DFT results

Q: What does r2SCAN+rVV10 give for rhombohedral Pb4MgS2Se3(11-20) in R3m (thickness t = 6.2 Å) (remark: doubtful: the cells may differ in a second way, such as a distortion that only some of them made, so their differences needn't come from the stated change)?
A: The electron affinity is 4.0 eV.

Q: What does r2SCAN give for a neutral Sn vacancy (next to 6 S) in a sheet of Sn2PtS5Se (27-atom cell) (remark: doubtful)?
A: The electron affinity is 4.6 eV.

Task: estimate the HISS result for tetragonal magnesium boron nitride(110) in P4/mmm (thickness t = 10.9 Å).
Answer: electron affinity 2.5 eV

Q: What does mBEEF give for the (11-20) surface of BaHfAs2 in R-3m (8.0 Å film)?
A: The electron affinity is 3.0 eV.

Q: What does r2SCAN give for the (100) surface of BeZn4Se3Te2 in Imm2 (6.1 Å film)?
A: The electron affinity is 3.7 eV.

Task: estimate the PBEsol result for orthorhombic Hg2MgSSe2(010) in Cmc2_1 (thickness t = 10.9 Å).
Answer: electron affinity 4.7 eV

Task: estimate the PBEsol result for monoclinic calcium pyrotantalate(110) in C2/m (thickness t = 5.4 Å).
Answer: electron affinity 2.9 eV

Q: What does HSE12s give for selenium substituting for iodine (SeI) in a sheet of RhClI2 (substituted fraction x = 1/16)?
A: The electron affinity is 5.0 eV.